First-principles data

- Cr2VTiN4 [Pmm2]: PET-OMat-S (machine-learned potential) (remark: without LO-TO splitting) top optical phonon 591 cm⁻¹
- Ga7P5Sb2 [R3m]: SevenNet-0 (machine-learned potential) energy of formation -0.30 eV per atom
- Ni4Ti4GeSi3 [Pm], -1% uniaxial strain parallel to [100]: DFT-PBEsol volume 12.9 Å³ per atom
- C4H9PO4S [Pc]: HSE06+D3 calculated smallest direct gap 5.491 eV